First-principles data

Formula	Space group	Case	Theory	Result
LaNiP	P63/mmc	-	r2SCAN, quasi-harmonic to first order	mean linear thermal expansion coefficient at 300 K from r2SCAN 10.3 10⁻⁶/K; mean linear CTE (300–1000 K, r2SCAN) 11.0 10⁻⁶/K; average Grüneisen parameter at 300 K (r2SCAN) 1.654; α$_V$ B$_T$ (300 K, r²SCAN) 3.38 MPa/K
Nd$_2$Sb (neodymium antimonide)	I4/mmm, tetragonal	-	r2SCAN+rVV10	formation energy from the elements -1.04 eV atom⁻¹
CdBeTe$_2$ (cadmium beryllium telluride)	P-4m2, tetragonal	-	an independent-particle absorption spectrum (r2SCAN+rVV10, shifted to HSE06's gap)	calculated blueshift of the optical absorption onset from the electronic band gap 0.20 eV; Δn at 589 nm 0.063; real part of the complex refractive index at 589 nm 2.91
YPtIn	P-62m	(30-32) surface	r2SCAN meta-GGA	WF 3.71 eV
Mn2TiO4	P4322	-	HSE06, on the structure from r2SCAN+U	ε$_{inf}$ 4.57
tetragonal NdAg8Zn4	I4/mmm, no. 139	-	r2SCAN meta-GGA	modulus of rigidity 27 GPa; Young's modulus of elasticity 74 GPa
Zn$_2$Fe$_3$GaO$_8$ (zinc iron gallium oxide)	R-3m, rhombohedral	-	r2SCAN+U	modulus of rigidity 78 GPa; Young's modulus of elasticity 206 GPa
KLaO$_2$ (potassium lanthanum oxide)	R-3m, rhombohedral	-	r2SCANh	calculated band gap 5.03 eV